Calculated properties

| Formula | Symmetry | Case | Theory | Remark | Result |
|---|---|---|---|---|---|
| Sr2Ni2As2N | P-1 | - | DFT (PBEsol) | - | density of states within about 0.4 eV of the Fermi level 0.611 states/eV per atom |
| Ta6SnAu | Pm-3 | - | r2SCAN+SOC | doubtful: it includes the strain energy of another functional's geometry | energy of mixing from Ta3Sn and Ta3Au in the Pm-3n structure 32.97 meV/atom |
| Y2VAsO8 | I-4m2 | (100) face, film 10.6 angstroms in thickness | vdW-DF-cx | doubtful: it includes the strain energy of another functional's geometry | surface energy 0.7 J/m2 |
| Mg2HfIn | P4/mmm | W replacing Hf, substitution level 1/8 | DFT (PBEsol) | - | substitution energy 2.1 eV |
| Mo2Ru3Ni | P-6m2 | - | DFT (PBEsol) | without LO-TO splitting | highest zone-center phonon frequency 255 cm-1 |
| YNi4GaAl2 | R-3m | - | r2SCAN meta-GGA | - | density of states within about 0.2 eV of the Fermi level 0.376 states/eV per atom |
| Sr2Pd3AuGa4 | P-4m2 | In replacing Ga (site 1 of 3), substitution level 1/16 | TM | - | density of states within about 0.4 eV of the Fermi level 0.507 states/eV per atom |
| Ti4Nb3 | P21/m | neutral Ti vacancy (site 1 of 4), niobium-rich, 28 atoms/cell | r2SCAN meta-GGA | - | formation energy 1.9 eV |
| NiCu2Sn4 | C2/m | - | DFT (PBEsol) | - | volume 19 Å³/atom |
| Hf2Ni2Au | P4/mbm | (100) face, film 3.5 angstroms in thickness | DFT (PBEsol) | - | surface energy 2.2 J/m2 |
| NiPS | P21/c | (001) face, film 10.9 angstroms in thickness | HSE06 hybrid DFT | - | work function 5.3 eV |
| Pt5InGe | P4/mmm | - | r2SCAN+SOC | - | density of states within about 0.4 eV of the Fermi level 0.439 states/eV per atom |